iridium monosilicide in Pnma, orthorhombic, sodium dopant on an iridium site
functional: r²SCAN
Bader charge of Na: 0.76 e
magnetic moment of Na: 0 μB
relaxation volume: 6.5 Å³
shortest Na-Si distance: 2.57 Å
shortest Na-Ir distance: 2.78 Å

HfB2 in P6/mmm, Na on Hf's site
functional: r²SCAN
Bader charge of Na: 0.79 e
magnetic moment of Na: 0 μB
relaxation volume: 0.9 Å³
shortest Na-B distance: 2.51 Å
shortest Na-Hf distance: 3.12 Å

red copper oxide in Pn3̄m, cubic, defect pair of a sodium dopant on a copper site and a sodium dopant on a copper site, charge 0, atom: Na with 4 O at 2.19 to 2.44 Å, part of the defect
functional: r²SCAN
Bader charge of Na (ground state): 0.85 e

Ti₂CN in I4₁/amd, tetragonal, sodium interstitial, ordered phase of the alloy
functional: r²SCAN
Bader charge of Na: 0.72 e
magnetic moment of Na: 0 μB
relaxation volume: 19.0 Å³
shortest Na-N distance: 1.95 Å
shortest Na-Ti distance: 2.09 Å
shortest Na-C distance: 2.16 Å

Ta₄N₃ in I4/mmm, tetragonal, sodium interstitial migration, ordered-vacancy NaCl-type structure
functional: r²SCAN
Bader charge of Na (in the lowest state): 0.66 e
magnetic moment of Na (in the lowest state): 0 μB
relaxation volume (in the lowest state): 14.0 Å³
shortest Na-Ta distance (in the lowest state): 2.25 Å
shortest Na-N distance (in the lowest state): 2.27 Å